Simulation summary

| compound | space group | method | MCIA with cubic LaAlO3(001) (2% mismatch tolerance) [Å²] | epitaxial strain on cubic LaAlO3(001) (best simple lattice match) [%] |
|---|---|---|---|---|
| Ca2Bi2O7 | P3_121 | DFT-r2SCAN | 143 | 15 |
| Bi2Re3O12 | Aea2 | DFT-r2SCAN | 29 | 0.8 |